DFT results

bare copper(111), pentakis(dimethylamido)tantalum adsorbed on a full inhibitor layer of aniline (bound by aniline → C6H6N* + ½ H2; 5.4 per nm²), less one molecule per cell,, in-plane cell area 1.48 nm² | optB88-vdW//r²SCAN+rVV10 (remark: not checked against measurements) | energy change on adsorption of the intact molecule (negative if bound): -0.88 eV
pristine TiN(100), tricarbonyl(cycloheptatriene)molybdenum adsorbed on a full inhibitor layer of bis(dimethylamino)dimethylsilane (bound by SiMe2(NMe2)2 → SiC4H12N* + C2H6N*; 1.1 per nm²), less one molecule per cell,, in-plane cell area 1.78 nm² | transition-state theory on r²SCAN+rVV10 (remark: not checked against measurements; with estimated vibrations) | activation energy for molecular desorption from the Arrhenius equation at 250 °C: 2.20 eV | log10 of the prefactor of molecular desorption in s⁻¹ at 250 °C: 20.2 | 150 °C rate constant for desorption as the intact molecule, as log10(k/s⁻¹): -6.0 | 250 °C rate constant for desorption as the intact molecule, as log10(k/s⁻¹): -0.9 | 350 °C rate constant for desorption as the intact molecule, as log10(k/s⁻¹): 2.4
dried amorphous SiO2, with strained, exposed Si and 1.4 free OH per nm², H2 adsorbed on a full inhibitor layer of aniline (bound by aniline → C6H6N* + H*; 1.4 per nm²), 1.45 nm² cell, gas at 10 Pa | transition-state theory on rev-vdW-DF2//r²SCAN+rVV10 (remark: r2SCAN+rVV10 missed its lab check on layers' densities and losses; one patch of a glass that a learned potential made; the slab has a lower form) | log10(equilibrium coverage) of the molecularly adsorbed species at 250 °C, as a fraction of sites and with reactions neglected: -8.1
amorphous HfO₂ with 6.7 OH/nm², reaction O-[C3H9Si]* + ZrCp(NMe2)3 → O-Zr(C5H5)(NMe2)2* + [C3H9Si]NMe2 (ZrCp(NMe2)3 = (cyclopentadienyl)tris(dimethylamido)zirconium) at a full inhibitor layer of (dimethylamino)trimethylsilane (bound by SiMe3(NMe2) + H* → SiC3H9* + C2H7N; 2.5 per nm²), in-plane cell area 1.19 nm² | ωB97M-V//r²SCAN+rVV10 (remark: not checked against measurements; one patch of a glass that a learned potential made) | reaction energy from the separated reactants to the separated products: -0.08 eV